With DFT (PBEsol), we obtain for the (100) surface plane of orthorhombic HgSO4 (Pmn2_1) (film 6.6 angstroms in thickness) an IP of 7.5 eV.
With DFT (PBEsol), we obtain for a neutral native vanadium interstitial in body-centered cubic V (32-atom cell, chemical potentials of the pure elements) an energy of formation of 4.1 eV.
Calculations on monoclinic AlGa2As3 (Cm) with DFT (PBEsol) yield a K0 of 70 GPa.
Calculations on C14 Laves phase KAu2 with DFT (PBEsol) (remark: doubtful: it includes the strain energy of another functional's geometry) yield a heat of formation of -0.2 eV per atom.
With SevenNet-l3i5 (machine-learned potential), we obtain for a neutral missing Au atom (V_Au) in rhombohedral PdAu (R-3m) (+0.8% biaxial strain in the (0001) plane (cubic {111}), 32-atom supercell, Au-rich conditions) an energy of formation of 0.7 eV.
With WC, we obtain for the (110) surface plane of B2 ScAl (film 7.1 angstroms in thickness) (remark: doubtful: it includes the strain energy of another functional's geometry) an E_surf of 1.5 J m-2.
With DFT (PBEsol), we obtain for Zn replacing Co (Zn_Co) in orthorhombic CoNiSi4 (Pmmn) (1-in-4 replacement) a lattice constant a of 3.826 Å, a b lattice parameter of 5.408 Å, a lattice parameter c of 7.617 Å, an average distance from the impurity site to the 8 nearest atoms of 2.446 Å and a relative change in volume per atom of 3.831 %.
With PBE+D3(BJ), we obtain for a two-dimensional structure of β-GaSe (P6_3/mmc) (2-layer) an average electron effective mass of 0.14 m_e.
With DFT (PBEsol), we obtain for a neutral missing Pb atom (V_Pb) in monoclinic Pb2ZrTiO6 (Pm) (30-atom cell, chemical potentials of the pure elements) an energy of formation of 3.8 eV.
Calculations on Mn replacing Co (Mn_Co) in fluorite-type CoSi2 (Fm-3m) (1-in-8 replacement) with DFT (PBE) yield a DOS within ~0.4 eV of EF of 0.425 states/eV per atom, a spin polarisation near the Fermi level of -6.55 %, a total spin magnetic moment of the cell of 1.624 μ_B and a maximum local spin moment of 1.294 μ_B.
Calculations on the (001) surface plane of orthorhombic HfMoSi (Pnma) (film 8.1 angstroms in thickness) with DFT (PBEsol) yield an E_surf of 2.7 J m-2.
Calculations on a two-dimensional structure of rhombohedral Hf2ZrS6 (R-3) (1 ML) with DFT-LDA yield an IP of 6.3 eV.
Calculations on a neutral missing S atom (V_S) in tetragonal ZrSiS (P4/nmm) (24-atom cell, chemical potentials of the pure elements) with DFT (PBEsol) yield an energy of formation of 3.6 eV.
With rev-vdW-DF2, we obtain for monoclinic WMoSeTe3 (C2/m) (remark: doubtful) an average electron effective mass of 0.55 m_e.
With AM05, we obtain for a neutral missing Mg atom (V_Mg) in monoclinic MgAg2 (C2/m) (36 atoms per supercell) a DOS within ~0.4 eV of EF of 0.318 states/eV per atom.
Calculations on a two-dimensional structure of 2H-WTe2 (2-layer) with DFT (r2SCAN) yield an IP of 4.8 eV.
Calculations on a neutral Se-on-Te antisite defect (Se_Te) in rhombohedral Cd2SeTe (R3m) (28 atoms per supercell) with DFT (PBEsol) yield a mean outward relaxation of the nearest neighbours around the defect of -0.136 Å and a max. displacement of host atoms of 0.138 Å.
Calculations on monoclinic La3LuO6 (Cm) with DFT (r2SCAN) yield a lattice constant a of 13.65 Å, a b lattice parameter of 3.907 Å, a lattice parameter c of 6.595 Å, a density of 7.333 g cm⁻³, an average nearest-neighbor distance of 2.305 Å and a conventional unit cell angle β of 117.7 degrees.
Calculations on the (001) surface plane of orthorhombic SiSn (Pmma) (slab thickness 6.0 Å, H-passivated) with DFT (PBEsol) yield an IP of 5.0 eV.
With DFT (r2SCAN), we obtain for the (11-20) surface of InB3P2Sb2 (R3m) (5.6 Å film) an E_surf of 0.8 J m-2.
With DFT (PBE), we obtain for Mo6PtAl (Pm-3) a DOS within ~0.4 eV of EF of 0.701 states/eV per atom.
Calculations on the (001) surface plane of orthorhombic CrB (Cmcm) (film 8.7 angstroms in thickness) with DFT (PBE) (remark: doubtful) yield a work function φ of 4.6 eV. When CrB (Cmcm) is measured, the work function is 3.02 eV (extrapolated to 0 K from linear high-temperature dependence).
With SevenNet-0 (machine-learned potential), we obtain for orthorhombic Cd3Ag3In2 (Fmmm) a highest Γ-point phonon frequency of the simulation cell of 137.4 cm⁻¹ and an enthalpy of mixing ΔH_mix from the Pm-3m end members Ag3In and Cd3In of -10.64 meV per atom.
With DFT (PBEsol), we obtain for the (10-10) surface plane of hexagonal BaTaS3 (P6_3/mmc) (film 17.6 angstroms in thickness) a work function φ of 3.1 eV.